Simulation summary

DD-PBE0 on HSE06 geometries predicts that the (Hf_Al–C_N) defect complex in 2H-AlN (charge -1, spin 1/2, about Cs symmetry, nucleus: N with 4 Al at 1.85 to 1.91 Å, 3.6 Å from the atom with the most spin) has an isotropic part of the nitrogen-14 hyperfine tensor of 39.2 MHz, a dipolar hyperfine coupling T of ¹⁴N (A∥ = A_iso + 2T) of 2.37 MHz, a quadrupolar coupling constant C_Q for nitrogen-14 of -0.25 MHz and an integrated spin magnetization in the atom's Voronoi volume of 0.068 electrons. rev-vdW-DF2 gives an ordered monolayer of the thiol C12H10S (R-SH → RS* + ½ H2, R = biphenyl-4-yl) on (111) face of bare nickel (coverage 3.21 molecules nm⁻², 1 per surface cell) (remark: not checked against measurements) a ΔE_rxn per molecule (vs uncoated surface + gas, negative if favourable) of -2.41 eV, a reaction energy per unit area relative to the uncoated surface and gas-phase molecules (negative = favorable) of -7.7 eV/nm² and a surface work function prior to functionalisation of 5.36 eV.